compound; system; theory; remark; result
the aqueous oxidation of the Ge-Si bond of GeH2(SiH3)-SiH3 (a cluster model of SiGe) by H2O2 with NH3; 3 further explicit waters, etchant at 1 mol/L, its parts already together, multistep oxidation; ωB97M-V/C-PCM//B3LYP-D4; "this method missed its lab check; the vibrations don't confirm a saddle"; Gibbs energy of the third transition state relative to the separated reactants (Ge-O forms, O-O breaks and 2 H transfers, 25 °C) 85.1 kJ/mol
aqueous reaction Si(NH2)3-NHSiH3 + F⁻ + NH4⁺ (Si–N cleavage, silicon nitride cluster model); 3 further explicit waters, etchant at 1 mol/L, its parts already together, associative path; ωB97M-V/SMD//B3LYP-D4; "this method missed its lab check; in ωB97M-V/SMD it lies below a neighboring minimum, so is no barrier from that side"; Gibbs free energy of TS3 (Si-N bond cleavage) relative to the separated reactants at 25 °C 22.6 kJ mol⁻¹
the aqueous cleavage of the Si-O bond of SiF3-OGe(OH)3 (a cluster model of SiGe's oxide) by HF with H3O⁺; 3 further explicit waters, etchant at 1 mol/L, its parts already together, associative path; ωB97M-V/SMD//B3LYP-D4; "this method missed its lab check; in ωB97M-V/SMD it lies below a neighboring minimum, so is no barrier from that side"; G(TS3, H transfer) − G(isolated reactants) at 25 °C 15.4 kJ mol⁻¹
attack by the O atom of aqueous NH2OH on WO3 (modeled by the WO2(OH)-OWO2OH cluster) with rupture of the W–O bond; 3 further explicit waters, etchant at 1 mol/L, a path on which the metal first binds the new group; ωB97M-V/C-PCM//B3LYP-D4; "this method missed its lab check; no saddle was found, so a constrained structure stands in for it; in ωB97M-V/SMD it lies below a neighboring minimum, so is no barrier from that side; includes the metal's uptake of water; the metal may hold too few waters; forms with a further bridge, which can be much lower, were left out"; Gibbs free energy of TS3 (W-O bond cleavage) relative to the separated reactants at 25 °C -8.8 kJ mol⁻¹
H3O⁺-assisted cleavage of the Si–O bond by H3PO4 in water for the Si(OSiH3)(OH)2-OSiH3 cluster model of SiO2; 3 further explicit waters, etchant at 1 mol/L, its parts already together, associative path; LC-ωPBE-D3(BJ)/SMD//B3LYP-D4; "this method missed its lab check; in ωB97M-V/SMD it lies below a neighboring minimum, so is no barrier from that side"; Gibbs free energy of TS3 (Si-O bond cleavage) relative to the separated reactants at 25 °C 63.6 kJ mol⁻¹
the aqueous cleavage of the Si-N bond of Si(OH)2F-NHSiH3 (a cluster model of silicon nitride) by F⁻; 3 further explicit waters, etchant at 1 mol/L, associative path; PBE0-D3(BJ)/SMD//B3LYP-D4; "this method missed its lab check; in ωB97M-V/SMD it lies below a neighboring minimum, so is no barrier from that side"; "G(TS3, H transfer) − G(isolated reactants) at 25 °C 45.0 kJ mol⁻¹; Gibbs free energy of the fourth transition state (Si-N bond cleavage) relative to the separated reactants at 25 °C 34.5 kJ mol⁻¹"
the aqueous cleavage of the Si-O bond of SiH2(SiH3)-OH (a cluster model of silicon) by HF; 3 further explicit waters, etchant at 1 mol/L, associative path; r2SCAN-D4/SMD//B3LYP-D4; "this method missed its lab check; no saddle was found, so a constrained structure stands in for it"; Gibbs free energy of TS3 (Si-O bond cleavage) relative to the separated reactants at 25 °C 18.9 kJ mol⁻¹
aqueous-phase reaction of H3PO4 with SiH2(NH2)–NHSiH3 (hydrogen-rich nitride or polysilazane cluster model) that breaks the Si–N bond; 3 further explicit waters, etchant at 1 mol/L, associative path; r2SCAN-D4/SMD//B3LYP-D4; "this method missed its lab check; no saddle was found, so a constrained structure stands in for it"; Gibbs free energy of TS3 (Si-N bond cleavage) relative to the separated reactants at 25 °C -13.4 kJ mol⁻¹